DFT results

[LAK on r²SCAN geometries] amorphous InGaZnO4 quenched at 3 K/ps, O atom (bonded to 1 In, 2 Ga and 1 Zn; 3.41 Å from the defect) at an O vacancy (charge +2; the missing O was bonded to 3 In and 1 Zn; nearest metals In at 2.2 Å, In at 2.3 Å, In at 2.6 Å, Zn at 2.7 Å and Ga at 3.1 Å) (remark: such values missed their lab check; a learned potential made the glass; the sign means little, as η is near 1): ¹⁷O quadrupole coupling constant (C_Q) = 2.11 MHz
[HSE06 hybrid DFT] ordered Hf0.5Zr0.5O2 (Pc), Fe_Hf center, polar orthorhombic phase, Hf and Zr in alternate (001) planes, charge +2, spin 2, about C1 symmetry, nucleus: O with 1 Fe at 1.85 Å, 2 Zr at 2.19 to 2.65 Å and 1 Hf at 2.35 Å, 1.85 Å from the atom with the most spin (remark: a lower, rearranged state exists; the ground state is unsure): isotropic hyperfine parameter a for ¹⁷O = -3.17 MHz, anisotropic ¹⁷O hyperfine coupling constant b (A∥ = a + 2b) = 5.82 MHz, ¹⁷O nuclear quadrupole coupling e²Qq/h = -7.06 MHz, electric field gradient asymmetry parameter = 0.11, ∫(ρ↑ − ρ↓) dV over the atom's Voronoi cell = -0.002 electrons, net s-electron spin within the atom's projector augmented-wave sphere = 0.001 electrons
[DFT (PBEsol)] RuAl (ruthenium aluminide) (Pm-3m), [010]-oriented step edge on the aluminum-terminated (100) face, single-layer height, without reconstruction (remark: the same calculation in r2SCAN+rVV10 missed its lab check; not resolved from 1): step energy per unit length normalized to that of the step along [011] = 1.03
[rev-vdW-DF2] CHC(CF3)O* → CC(CF3)O* + H* on Ru(0001) (remark: not checked against measurements): reaction energy at infinite separation of the adsorbed species = -0.16 eV
[rev-vdW-DF2] C2H2 adsorbed on Mo/N-terminated β-Mo2N(001) (remark: this method missed its lab check on binding energies): Gibbs free energy change on adsorption (harmonic) at 200 °C and 10 Pa = -1.59 eV, Gibbs free energy change on adsorption (harmonic) at 300 °C and 10 Pa = -1.34 eV, Gibbs free energy change on adsorption (harmonic) at 400 °C and 10 Pa = -1.09 eV
[r²SCAN+rVV10] MFM capacitor at 0 V (ferroelectric: tetragonal P4mm PbTiO3 (001), both electrodes: Pt (001)), 25 cation planes thick, ending in TiO2, fcc Pt strained to fit the film, abrupt single-domain model (remark: not checked against measurements): out-of-plane polarisation at the film centre normalised to the bulk value = 97 %
[r²SCAN+rVV10] wurtzite GaN co-doped with Zn (16.7% of cation sites) and Si (16.7% of cation sites), (0001) thin film under +2% biaxial strain, one quasirandom Ga32Zn8Si8N48 supercell (remark: not checked against measurements): cell length a = 3.211 Å, c-axis lattice parameter = 5.075 Å
[r²SCAN-D4//ωB97X-D3(BJ)] gaseous ZnEt2(thf), name: diethyl(tetrahydrofuran)zinc (remark: not checked against measurements; the ion is at best metastable; a dipole-bound anion wouldn't show in this basis): electron affinity (adiabatic, anion in loosely held pieces) = -0.40 eV
[transition-state theory on RPBE//r²SCAN+rVV10] (001)-oriented Si with an otherwise Cl-saturated 2×1 surface reconstruction, reaction Br* + H* → HBr(g) (recombinative desorption) at the two atoms of one dimer (Ge-Br and Ge-H), in-plane supercell area of 2.36 nm² (remark: r2SCAN+rVV10 missed its lab check on barriers; the products lie above the transition state): log10 of the first-order rate constant for barrier crossing in 1/s at 400 °C = 2.4, log10 of the first-order rate constant for barrier crossing in 1/s at 600 °C = 4.9, log10 of the first-order rate constant for barrier crossing in 1/s at 800 °C = 6.5, log10 of the first-order rate constant for barrier crossing in 1/s at 1000 °C = 7.6
[PBEsol on r²SCAN geometries] La atom occupying an Ta site in amorphous Ta4N5, site average (remark: not checked against measurements; a learned potential made the glass; some hops differ from the host atom's; only 2 sites gave a value; sites were chosen for an easy hop of the host's atom): binding energy of the solute–V_Ta pair at neighbouring sites (positive = bound) = 0.46 eV, ΔEa vs Ta self-diffusion, vacancy hop (barrier difference − binding) = -0.07 eV
[HISS] an O vacancy with 2 La in place of 2 Hf beside it near the interface of amorphous HfO2 on amorphous In2O3, 0.0 Å into the amorphous HfO2 from interface 1 (remark: one site in one model; a lower structure may be missing; the defect moves or rebonds away from this site; a hybrid's energy for a metal is a doubtful reference; not checked against measurements): passivation reaction energy (negative if exothermic) exchanging atoms with double hcp La and hcp Hf (Fermi level at mid-gap of amorphous In2O3) = 3.64 eV
[PW6B95-D3(BJ)//ωB97X-D3(BJ)] ligand-exchange pathway from InCl3 + AlH3 to InHCl2 + AlH2Cl in the gas phase (remark: not checked against measurements): reaction enthalpy ΔHr (298 K) = -74.6 kJ mol⁻¹
[RPBE on r²SCAN geometries] Sc (scandium) (P63/mmc), glide on (0001) with slip vector 1/3[1-100] (remark: not checked against measurements): γ_usf with in-plane atomic positions held fixed and relaxation along the plane normal = 228 mJ/m², generalized stacking fault energy (GSFE) at the end of the slip path, relaxed only normal to the fault plane = 165 mJ/m²
[PBEsol + non-self-consistent spin-orbit coupling on rescaled r²SCAN geometries] RhSi (P213), free-standing 0.54 nm thick (111) film, 8 atomic layers, unlike faces with the top one Rh-terminated and cut 0.81 Å above the next Si layer, 300 K, current along [1-21] (remark: not checked against measurements): ballistic conductance per unit width at E − EF = -0.2 eV = 1.86 G₀/nm, ballistic conductance per unit width at E − EF = -0.1 eV = 2.40 G₀/nm, ballistic conductance per unit width at E − EF = +0.1 eV = 2.21 G₀/nm, ballistic conductance per unit width at E − EF = +0.2 eV = 1.84 G₀/nm
[PBE0-D3(BJ)] gas-phase reaction TiCl3(OAc) → TiCl3 + OAc: smallest Ti-O interatomic distance to the leaving ligand in the reactant = 2.000 Å, maximum Ti-O distance to the leaving ligand in the reactant = 2.093 Å, total Wiberg-Mayer bond order to the dissociating ligand = 0.92, Bader fragment charge of the leaving ligand before dissociation = -0.59 e, non-ZPE-corrected dissociation energy to fragments in their unrelaxed geometries = 435 kJ mol⁻¹
[ωB97M-V/SMD//B3LYP-D4] aqueous cleavage of the Si-Si bond of Si(OSiH3)3-SiH3 (a cluster model of silicon under its native oxide) by water, in neat water with 3 additional explicit waters, associative route (remark: this method missed its lab check): Gibbs free energy of intermediate 3 (bond cleaved, new group on the central atom) relative to the separated reactants at 25 °C = 83.6 kJ mol⁻¹, ΔG(separated reactants → product complex) at 25 °C = -97.5 kJ mol⁻¹
[HSE06 hybrid DFT] interstitial oxygen in amorphous indium gallium oxide (In:Ga = 1:5), at a site where it rests at charge 0 as a peroxide ion, with O bonded to Ga at 1.88 Å, In at 2.13 Å, and O bonded to Ga at 1.86 Å (remark: a learned potential made the glass; not checked against measurements, and a related check on crystals missed; a single hole may be bound too weakly; one site in one model; includes a lasting rearrangement of the glass): effective correlation energy U = -0.80 eV
[r²SCAN ΔSCF on r²SCAN+rVV10 geometries] bare Si(100) in the p(2×2) buckled-dimer reconstruction, N atom (bonded to 2 C and Si) of intact adsorbed SiH3(NiPr2), adsorbed at a surface density of 0.85 × 10¹⁴ per cm² (remark: its lab check passed, but had no case like this; at best metastable, as a reacted form is lower): N 1s BE (vs. E_vac of the adsorbate-free surface, one-point calibration to experiment) = 403.73 eV
[scalar-relativistic r²SCAN] an isolated pair of neutral Ni and Ge atoms, lowest electronic state found: energy of the HOMO with the atoms 1.2 Å apart = -4.28 eV, energy of the HOMO with the atoms 1.3 Å apart = -4.10 eV, energy of the HOMO with the atoms 1.4 Å apart = -4.52 eV, energy of the HOMO with the atoms 1.5 Å apart = -4.64 eV, energy of the HOMO with the atoms 1.6 Å apart = -4.73 eV, energy of the HOMO with the atoms 1.8 Å apart = -4.80 eV
[ωB97M-V//ωB97X-D3(BJ)] gas-phase DEA channel IrF2(NH2) + e⁻ → IrF2 + NH2⁻ (remark: not checked against measurements): thermodynamic threshold energy at 0 K = 1.78 eV
[transition-state theory on ωB97M-V//r²SCAN+rVV10 with a CCSD(T) cluster correction] α-cristobalite SiO2(101) with single silanols (one OH per surface Si) at 4.9 per nm², reaction O-Si(nPr)(OMe)2* + H2O → O-Si(OH)(OMe)2* + C3H8 (co-reactant's ligand exchange; following O-H* + Si(nPr)(OMe)3 → O-Si(nPr)(OMe)2* + MeOH; the grafted Si is bonded to one O of the surface), A = 1.63 nm² per surface cell (remark: r2SCAN+rVV10 missed its lab check on barriers; a higher saddle may lie on the way): log10 of the reaction rate per free site in s⁻¹ from the gas at 1 Torr and 100 °C = -24.6, log10 of the reaction rate per free site in s⁻¹ from the gas at 1 Torr and 200 °C = -19.0, log10 of the reaction rate per free site in s⁻¹ from the gas at 1 Torr and 300 °C = -15.3, log10 of the reaction rate per free site in s⁻¹ from the gas at 1 Torr and 400 °C = -12.7, base-10 logarithm of the rate constant (s⁻¹) at 100 °C, with the adsorbed state as the initial state = -20.6, base-10 logarithm of the rate constant (s⁻¹) at 200 °C, with the adsorbed state as the initial state = -13.6
[PBE0-D3(BJ)/SMD//B3LYP-D4] aqueous cleavage of the Ge-O bond of GeH2(GeH3)-OH (a cluster model of germanium) by HF with H3O⁺, 1 M pre-complexed etchant, +3 explicit H2O, associative route (remark: this method missed its lab check; no saddle was found, so a constrained structure stands in for it): free energy of the second transition state (Ge–O bond breaking) relative to the isolated reactants at 25 °C = 16.2 kJ mol⁻¹
[transition-state theory on optB88-vdW//r²SCAN+rVV10] bare (100) face of TiN, (2,4-dimethylpentadienyl)(ethylcyclopentadienyl)ruthenium adsorbed on a full inhibitor layer of ethanol (bound by EtOH → C2H5O* + ½ H2; 6.7 per nm²), less one molecule per cell,, A = 1.78 nm² per cell (remark: not checked against measurements; with estimated vibrations): lg(k_des/s⁻¹), molecular desorption, T = 150 °C = 9.4, lg(k_des/s⁻¹), molecular desorption, T = 250 °C = 11.2, lg(k_des/s⁻¹), molecular desorption, T = 350 °C = 12.4
[ωB97M-V/SMD//B3LYP-D4 with no outer waters] [CrO2Cl2(H2O)2] in aqueous solution, distorted coordination octahedron, total spin 0: Cr partial atomic charge (IAO) = 1.25 e, average net charge per Cl ligand from IAO population analysis = -0.43 e, average net charge per oxo ligand from IAO population analysis = -0.30 e, average H2O ligand charge (IAO) = 0.11 e, net atomic charge of the most positive H from IAO population analysis = 0.426 e